Computed values

## orthorhombic TeS2 [#40], light: 520, lifetime: 1, gap: HSE06, bands: semilocal, shift: -0.32
a photovoltaic cell's simulation (drift-diffusion from r2SCAN+rVV10 and HSE06, with an input set by hand) results
remark: with an input set by hand
monochromatic cell efficiency η at 520 nm: 48.6 %
open-circuit photovoltage under laser excitation at 520 nm: 1.44 V
zero-bias spectral responsivity (SR) at a laser wavelength of 520 nm: 394 mA/W
FF (laser, λ = 520 nm): 86 %

## ZnGaON [Pmc21]
HSE results
computed band gap: 1.8 eV

## TiMo4Re2Se8 [P-1]
r²SCAN results
max. atomic moment: 1.25 μ_B
magnetisation μ_0M: 0.00 T
energy of the lowest non-ferromagnetic order relative to the ferromagnetic state: -10 meV per magnetic atom

## tetragonal LaZnPO [#129]
r²SCAN results
reaction energy for release of solid zinc: 0.67 eV per Zn atom
first-step mass loss due to Zn release: 26.0 %

## monoclinic In2RuO5 [#15]
r²SCAN results
atomic volume: 12 Å3/atom

## alpha-SbO2
r²SCAN results
density: 6.53 g/cc
energy above the convex hull of competing phases: -83 meV per atom
cohesive energy (E_coh): 4.24 eV per atom
measured: density = 6.641 g/cm³ (cervantite, X-ray density); SbO2 (phase not stated): cohesive energy = 4.1853 eV per atom (0 K)

## monoclinic Sr3CoNbN4 [#15]
r²SCAN results
remark: the magnetic order is undecided
max. atomic moment: 1.59 μ_B
magnetisation μ_0M: 0.14 T
absolute DOS spin polarization at E_F: 100 %
energy of the lowest non-ferromagnetic order relative to the ferromagnetic state: 0.0 meV per magnetic atom

## monoclinic LaAl2PBr6 [#13]
r2SCAN+rVV10 results
atomic volume: 33 Å3/atom

## MoFeSi [Pnma], (112) surface
r²SCAN results
surface energy γ: 2.2 J/m^2

## tetragonal MgSi2Se5 [#122]
r2SCAN+rVV10 results
density: 3.81 g/cc
energy above the convex hull of competing phases: 38 meV per atom
cohesive energy (E_coh): 3.84 eV per atom

## tetragonal HfMnCoAl [#129]
r²SCAN results
magnetization μ_0M (r2SCAN): 0.34 T

## triclinic K8MnGa4Al3O16(OH)4 [#1]
r²SCAN results
density: 2.93 g/cc
energy above the convex hull of competing phases: 33 meV per atom
cohesive energy (E_coh): 4.48 eV per atom

## MnFe3 [Pm-3m], (111) surface
r²SCAN results
electron work function: 4.8 eV

## trigonal InSb2Se3 [#164]
r2SCAN+rVV10 results
density: 5.98 g/cc
energy above the convex hull of competing phases: 25 meV per atom
cohesive energy (E_coh): 3.09 eV per atom
density of states at the Fermi level: 0.01 per eV per atom

## Mg3TiSe5 [C2/m]
r2SCAN+rVV10 results
atomic volume: 22 Å3/atom

## monoclinic RbNaCoMnSe3 [#15]
r²SCAN results
density: 3.91 g/cc
energy above the convex hull of competing phases: 58 meV per atom
cohesive energy (E_coh): 3.42 eV per atom

## orthorhombic Sr3MoTe5 [#28]
r²SCAN results
heat of formation: -1.4 eV per atom

## tetragonal RbMnO2 [#122]
r2SCAN+U results
max. atomic moment: 3.37 μ_B
magnetisation μ_0M: 0.69 T
absolute DOS spin polarization at E_F: 100 %
energy of the lowest non-ferromagnetic order relative to the ferromagnetic state: 14 meV per magnetic atom

## Co2PdSn2 [I4/mmm], double counting: fixed, bands: r2scan, kelvin: 600
r2SCAN+DMFT at 600 K with a fixed double counting, paramagnetic results
DMFT-calculated electronic gap of the paramagnet: 0.0 eV
largest screened local moment along one axis from paramagnetic DMFT: 0.78 μ_B
maximum instantaneous local moment along a single axis (DMFT): 1.54 μ_B

## triclinic Au2SnMoS6 [#1]
r2SCAN+rVV10 results
density: 5.87 g/cc
energy above the convex hull of competing phases: 46 meV per atom
cohesive energy (E_coh): 4.00 eV per atom

## trigonal NiRuCl6 [#163]
r2SCAN+U+rVV10 results
computed minimum vertical gap between the valence and conduction bands: 0.24 eV

## (210)-oriented cubic Re3Co surface [#223], no spin
GGA-PBEsol results
surface energy γ: 3.5 J/m^2

## Cs3Sc3Ti2S10 [Cm], (001) surface
r2SCAN+rVV10 results
surface energy γ: 0.4 J/m^2

## orthorhombic Ag2HfGeO5 [#19]
r²SCAN results
computed band gap: 1.6 eV